DFT results

I4/mmm Sr2TiO4(001) on F-43m ZnS(100)
functional: r2SCAN+rVV10 with HSE06 band edges
VBO (film − the substrate): -1.14 eV
CBO (film − the substrate): -1.01 eV